With DFT-PBEsol, we obtain for the band of the rock of CH3 bonded to C (mixed with the C-C stretch of CH3 bonded to C; 2 modes per cell) at the reacting site before the step O-H* + O-Ru(EtCp)* → (O)2Ru* + EtCpH (earlier: Ru(EtCp)(dmpd) binds at O-H and loses dmpd as Hdmpd; dmpd = 2,4-dimethylpentadienyl) on amorphous SiO2 with 4.1 OH/nm² (cell area 1.5 nm²) (remark: such values missed their lab check in r2SCAN+rVV10; one small patch, and a learned potential made the glass) a harmonic wavenumber (intensity-weighted mean) of 1050 cm-1.